{"compound": "amorphous InGaZnO4 of low density (5.53 g/cm³)", "system": "Ga atom (neighbours O at 1.85, 1.89, 1.92 and 2.04 Å; H at 1.68 Å; nearest metal In at 2.98 Å; 1.68 Å from the defect) at an O vacancy holding one H (charge +1; as H on metal; the missing O was bonded to 3 In and 1 Ga; nearest metals Ga at 1.9 Å, In at 2.3 Å, In at 2.4 Å, In at 2.5 Å and In at 3.0 Å)", "method": "r2SCAN", "remark": "not checked against measurements; a learned potential made the glass; without the cell's charged background, about 0.2 eV higher per unit of positive charge; with the core hole its sign may differ", "initial-state Ga 1s core-level binding energy shift relative to the Ga average in the defect-free film [eV]": 0.01, "change in the atom's initial-state Ga 1s binding energy on introducing the defect [eV]": 0.37}
{"compound": "InSb (indium(III) antimonide)", "space_group": "F-43m", "system": "glide on (111) with slip vector 1/2[1-10], on the shuffle plane, 3% out-of-plane compression, constant-stress work term included", "method": "HSE06 on r²SCAN geometries", "remark": "not checked against measurements; the cell has little or no gap", "γus (normal relaxation only) [mJ/m²]": 765}
{"compound": "O interstitial near the amorphous Al2O3/amorphous InGa3Zn2O8 interface", "system": "d = 2.9 Å from interface 2 into a-Al2O3, bonding: 2 O (q = +2), 3 Al (q = -2)", "method": "r2SCAN", "remark": "one site in one model; the glass itself may hold the carrier; the same calculation in HSE06 missed its lab check", "defect level (+1/0) above EV of a-InGa3Zn2O8 [eV]": 0.67, "defect level (0/-2) above EV of a-InGa3Zn2O8 [eV]": 1.36}
{"compound": "the reaction HCN* → CH* + N* on Al-terminated θ-CuAl2(001)", "method": "harmonic transition-state theory on rev-vdW-DF2", "remark": "this method missed its lab check on barriers", "log10 of the reverse rate constant in s⁻¹ at 300 °C, per site at unit coverages": -7.7, "log10 of the reactive uptake coefficient per gas-surface collision at T = 300 °C": 0.0}
{"compound": "atomic oxygen incorporated interstitially just below the (111)-oriented Rh surface", "system": "adsorbate density 5.3 O nm⁻² (3/cell), lowest-energy position of the weakest-bound atom for depths from 2.15 to 4.3 Å, remaining adsorbates on the surface", "method": "rev-vdW-DF2", "remark": "this method missed its lab check on pure metals", "E − E(O on surface) [eV]": 3.04}
{"compound": "substitutional nitrogen at the O site in the 180° polarization domain wall lying on (110) in Pca2_1 Hf0.5Zr0.5O2", "system": "with the tetragonal pattern reversed and the polar layers in register, cations ordered in planes that alternate along c, charge -1, defect at (0.25, 0.25, 0.25) of the non-polar parent's cell, 4-fold O site, one defect per 74 Å² of wall", "method": "LDA on r²SCAN+rVV10 geometries", "remark": "not checked against measurements; uncorrected for its images' field, which can attract the wall", "binding energy of the defect to the domain wall, positive for attraction [eV]": -0.003, "absolute difference in defect energy between the two domains [eV]": 0.021}
{"compound": "C2H2/Mo5Si3(110) (Si-terminated)", "method": "r²SCAN+rVV10//rev-vdW-DF2", "remark": "the same calculation in rev-vdW-DF2 missed its lab check", "adsorbate binding energy (negative = attractive) [eV]": -2.94, "formation energy with CH4(g) and H2(g) as reference states [eV]": 1.97}
{"compound": "thermal ALD of NiSi2 on Si-terminated NiSi2(111) from NiCp(NO), then Si2H6", "system": "doses: 10 Pa for 2 s then 100 Pa for 10 s, with 5 s purges", "method": "a mean-field microkinetic model on RPBE//rev-vdW-DF2 (worse than guessing on published processes)", "remark": "this model missed its lab check; growth from the precursor alone may be false; the model has no sink for the precursor's carbon, so any that stays limits growth; saturation is unsure, as dense layers rebuild the surface; no growth of NiSi2; that may be false, as this functional puts deposition too far uphill", "net growth per cycle (GPC) of Ni at 100 °C [atoms/nm²]": 0.00, "net growth per cycle (GPC) of Si at 100 °C [atoms/nm²]": 0.00}
{"compound": "bare W(110) slab", "system": "reaction Mo(MeCp)(CO)2(NO) → O* + C8H7MoNO2* (Mo(MeCp)(CO)2(NO) = dicarbonyl(methylcyclopentadienyl)(nitrosyl)molybdenum) at a full inhibitor layer of acetic acid (bound by AcOH → C2H3O2* + ½ H2; 7.4 per nm²), less one molecule per cell,, 1.48 nm² surface unit cell", "method": "r²SCAN+rVV10", "remark": "not checked against measurements", "saddle-point energy relative to the isolated reactants [eV]": 1.11, "reaction barrier from the adsorbed state [eV]": 1.60}
{"compound": "H-terminated Ge(001)-(2×1) except at the reaction site", "system": "reaction SiH2I2(g) → SiH2I* + I* (dissociative adsorption) at the two atoms of one dimer (bare Ge and bare Ge), surface cell area 2.56 nm²", "method": "HSE06-D3(BJ)//r²SCAN+rVV10 with a ωB97M-V cluster correction", "remark": "r2SCAN+rVV10 missed its lab check on barriers", "energy barrier measured from the adsorbed state [eV]": 0.29, "energy of the transition state above the separated reactants [eV]": -0.54, "reverse barrier [eV]": 1.79, "overall barrier height, largest energy difference between any state and a later, higher one [eV]": 0.29}
{"compound": "BH2Cl adsorbate on Mo(110)", "method": "rev-vdW-DF2", "remark": "this method missed its lab check", "adsorbate binding energy (negative = attractive) [eV]": -2.73, "energy of formation from BH3(g), HCl(g) and H2(g) [eV]": -3.69}
{"compound": "gaseous RuCl2(CO)2", "system": "name: dicarbonyldichlororuthenium", "method": "ωB97M-V//ωB97X-D3(BJ)", "anion relaxation energy (E_relaxed − E_neutral geometry) [eV]": -1.17}
{"compound": "PtPb2", "space_group": "I4/mcm", "system": "r2SCAN structure", "method": "HSE06 + Boltzmann transport with a constant relaxation time", "remark": "the same calculation in r2SCAN missed its lab check on Hall coefficients for a constant mean free path; the mean Hall coefficient's sign depends on the scattering that is assumed", "ordinary low-field Hall coefficient RH for B ∥ a at 295 K (negative for electrons) [×10⁻¹⁰ m³/C]": -0.236, "RH (ordinary, B → 0, B ∥ c, T = 295 K, negative if electron-like) [×10⁻¹⁰ m³/C]": -0.917, "orientationally averaged weak-field ordinary Hall coefficient at 295 K [×10⁻¹⁰ m³/C]": -0.463}
{"compound": "Ti(CH3CH(CH3)O)4 adsorbed on Al3Ti(110) terminated by a plane of Al atoms", "method": "rev-vdW-DF2", "remark": "this method missed its lab check on binding energies", "ΔG of adsorption at 200 °C and a pressure of 10 Pa, harmonic adsorbate model [eV]": -1.29, "ΔG of adsorption at 300 °C and a pressure of 10 Pa, harmonic adsorbate model [eV]": -0.90, "ΔG of adsorption at 400 °C and a pressure of 10 Pa, harmonic adsorbate model [eV]": -0.51}
{"compound": "a shorted capacitor of polar (Pca21) ZrO2 (111) between Cu(111) electrodes", "system": "6 cation planes thick, fcc Cu strained to fit the film, abrupt single-domain model, polarization counted from cubic fluorite, at the interface that the polarization points away from", "method": "r²SCAN+rVV10", "remark": "not checked against measurements; the electrode is strained by up to 5.3%", "N_contacts/A for O(film)–Cu(electrode) [per nm²]": 8.8, "closest O(film)···Cu(electrode) contact [Å]": 1.98, "average O–Cu contact length (O in the film, Cu in the electrode) [Å]": 2.06, "N_contacts/A for Zr(film)–Cu(electrode) [per nm²]": 30.6, "closest Zr(film)···Cu(electrode) contact [Å]": 3.08, "average Zr–Cu contact length (Zr in the film, Cu in the electrode) [Å]": 3.37}
{"compound": "wurtzite AlN with Mg on 25% of the cation sites and Ta on 12.5% of the cation sites", "system": "(0001) film at +2% biaxial strain, one quasi-random Al30Mg12Ta6N48 cell", "method": "r²SCAN+rVV10", "(Z*11 + Z*22)/2 of N, mean, with axis 3 along c [e]": -2.57, "Z*33(N), mean, with axis 3 along c [e]": -2.83}